Computed values

compound; symmetry; method; result
monoclinic S2Te2Y3; No. 12; r2SCAN+rVV10; elastic constant (C46) 0.8 GPa
orthorhombic Hf2NNi; No. 63; r2SCAN meta-GGA; "states at Fermi level with spin-orbit coupling 0.53 per eV per atom; cohesive energy with spin-orbit coupling 6.48 eV/atom"